DFT results

[r²SCAN] GaMg2CuS4 [I-42m], (110) facet, terminated by CuGaS2 over Mg2S2, from the bulk band edges: conduction band minimum below the vacuum level = 3.81 eV
[HSE] beta-Ga2O3 [C2/m], N_O-Si_Ga associate (remark: N_O–Si_Ga(+5) is lower with its parts further apart; N_O–Si_Ga(+5) has rearranged away from the named sites; the host may rearrange around N_O–Si_Ga(+5); N_O–Si_Ga(+5) may not be converged): Eb ((N_O-Si_Ga)⁵⁺ from N_O⁴⁺ + Si_Ga¹⁺, positive if bound) = -1.62 eV
[HSE] Zn2MgSe3 [Cc], (010) facet, terminated by MgZnSe2 over MgZnSe2, from the bulk band edges: conduction band minimum below the vacuum level = 3.62 eV
[r2SCAN with HSE06 band edges] ZrO2 [P42/nmc], Y on Zr's site: (1+/1−) charge transition level above the VBM = 1.12 eV, (1+/1−) charge transition level below the CBM = 4.58 eV
[r2SCAN with HSE06 band edges] Cu2AgPS4 [Pmn2_1], point defect As_S, Wyck. 4b, frac. coords. 0.22 0.66 0.63 (remark: further charges may be stable): number of unpaired electrons in the 0 charge state = 1, number of unpaired electrons in the -1 charge state = 0.00
[HSE] h-BN, N_B-H_i associate: Eb (Fermi level in the middle of the gap, positive if bound) = 1.68 eV, Eb (neutral defects, positive if bound) = 2.52 eV
[r2SCAN with HSE06 band edges] SnCaSr [Pnma], point defect N_Sn, under the most favorable growth conditions for the defect: charge-state +1 formation energy (EF at the VB maximum) = 1.85 eV, charge-state 0 formation energy (EF at the VB maximum) = 2.25 eV, charge-state -1 formation energy (EF at the VB maximum) = 3.03 eV, charge-state -2 formation energy (EF at the VB maximum) = 3.85 eV, charge-state -3 formation energy (EF at the VB maximum) = 4.92 eV
[r²SCAN] Ta5B2P [I4/mcm], (110) surface, ending in Ta2P2 over 2 Ta and, on the other side, ending in 2 Ta over B: avg. surface energy γs = 3.30 J/m2, average tensile surface stress (τ11 + τ22)/2 = 4.1 N/m